Simulation summary

r2SCAN meta-GGA gives Al4GeO8 (space group No. 134) a formation energy of -2.95 eV/atom.